crystal	space group	system	functional	remark	result
A-type La2O3	-	Si-vacancy pair (Si(La)–V(O)), 0 charge state, spin-1/2, at the O site with 4 La neighbors at an average distance of 2.39 Å, near-Cs symmetry	HSE06	this charge is never the stable one	net unpaired spin on all lanthanum atoms combined 0.62 electrons; net unpaired spin on all oxygen atoms combined 0.36 electrons; net unpaired spin on all silicon atoms combined 0.02 electrons
monoclinic ZrO2	P21/c	La on Zr's site next to Ti on Zr's site, charge 0, spin 1/2, about C1 symmetry	HSE06	a lower, rearranged state exists	net unpaired spin on all lanthanum atoms combined 0.01 electrons; net unpaired spin on all oxygen atoms combined 1.04 electrons; net unpaired spin on all titanium atoms combined -0.02 electrons; net unpaired spin on all zirconium atoms combined -0.03 electrons